DFT results

Q: What does r2SCAN+rVV10 give for a free-standing (011) film of 8 cation layers cut from polar orthorhombic (Pca21) Hf0.5Zr0.5O2 (polar axis c, Hf and Zr in alternate planes, with 3 HCl taken up on each face per 37 Å² cell) (remark: not checked against measurements; includes the effect of the field from its faces' net charge; it may have no barrier to the lower form; only metastable)?
A: The excess stress per face along the cell's 5.25 Å edge (positive if tensile) is -1.23 N/m, the excess stress per face perpendicular to the cell's 5.25 Å edge (positive if tensile) is -2.01 N/m and the magnitude of the shear excess stress per face along the cell's 5.25 Å edge is 0.11 N/m.